First-principles data

Within r2SCAN+rVV10, La6AlSe5 (C2/m) is found to have an electron occupation of the 5d subshell per lanthanum atom of 2.1, an E$_F$-referenced center of mass of the occupied La 5d partial DOS of -2.83 eV, an electron occupation of the 4f subshell per lanthanum atom of 0.2, an E$_F$-referenced center of mass of the occupied La 4f partial DOS of -2.19 eV, an electron occupation of the 3p subshell per aluminum atom of 2.2 and an E$_F$-referenced center of mass of the occupied Al 3p partial DOS of -0.84 eV.

Within r2SCAN+rVV10, Pu$_2$LaNa$_3$Te$_6$ (C2/m, no. 12) is found to have an electron occupation of the 5d subshell per lanthanum atom of 1.8, an electron occupation of the 4f subshell per lanthanum atom of 0.2, a band center ε_4f − E$_{VBM}$ of occupied La states of -1.53 eV, an electron occupation of the 6d subshell per plutonium atom of 2.1, an electron occupation of the 5f subshell per plutonium atom of 5.3 and a band center ε_5f − E$_{VBM}$ of occupied Pu states of -1.00 eV.

Al$_4$Au$_2$Sr$_3$ (C2/m, no. 12) was studied in r²SCAN, where its electron occupation of the 5d subshell per gold atom equals 9.6, its E$_F$-referenced center of mass of the occupied Au 5d partial DOS equals -5.27 eV, its electron occupation of the 3p subshell per aluminum atom equals 2.7 and its E$_F$-referenced center of mass of the occupied Al 3p partial DOS equals -2.13 eV.

Within r²SCAN, Ga$_3$RhLa$_3$Si$_2$ (P$\bar{6}$2m, no. 189) is found to have an electron occupation of the 4s subshell per gallium atom of 1.1, an E$_F$-referenced center of mass of the occupied Ga 4s partial DOS of -6.50 eV, an electron occupation of the 4p subshell per gallium atom of 2.0, an E$_F$-referenced center of mass of the occupied Ga 4p partial DOS of -3.03 eV, an electron occupation of the 3p subshell per silicon atom of 2.8 and an E$_F$-referenced center of mass of the occupied Si 3p partial DOS of -2.25 eV.

Within r²SCAN, ErMn$_{2}$Ge$_{2}$ (I4/mmm) is found to have an electron occupation of the 4p subshell per germanium atom of 3.3 and an E$_F$-referenced center of mass of the occupied Ge 4p partial DOS of -3.47 eV.

C$_{11}$H$_{17}$ClO$_3$Pd (P$\bar{1}$, no. 2) was studied in r2SCAN+rVV10, where its electron occupation of the 2p subshell per oxygen atom equals 4.5, its band center ε_2p − E$_{VBM}$ of occupied O states equals -3.70 eV, its electron occupation of the 3p subshell per chlorine atom equals 5.5 and its band center ε_3p − E$_{VBM}$ of occupied Cl states equals -2.61 eV.

Sn$_2$PdSr$_2$ (C2/m, no. 12) was studied in r²SCAN, where its electron occupation of the 4d subshell per palladium atom equals 9.5, its E$_F$-referenced center of mass of the occupied Pd 4d partial DOS equals -2.83 eV, its electron occupation of the 5s subshell per tin atom equals 1.6, its E$_F$-referenced center of mass of the occupied Sn 5s partial DOS equals -7.09 eV, its electron occupation of the 5p subshell per tin atom equals 3.4 and its E$_F$-referenced center of mass of the occupied Sn 5p partial DOS equals -1.79 eV.

Within r²SCAN, SrYBO4 (P21/m) is found to have an electron occupation of the 4d subshell per yttrium atom of 1.2, a band center ε_4d − E$_{VBM}$ of occupied Y states of -2.54 eV, an electron occupation of the 2p subshell per boron atom of 0.9, a band center ε_2p − E$_{VBM}$ of occupied B states of -4.34 eV, an electron occupation of the 2p subshell per oxygen atom of 5.0 and a band center ε_2p − E$_{VBM}$ of occupied O states of -2.14 eV.